Calculated properties

| Formula | Symmetry | Functional | Enthalpy of formation [eV/atom] |
|---|---|---|---|
| K2PbSiTe4 | C2/m | PET-MAD-S 1.6 (machine-learned potential) | -0.55 |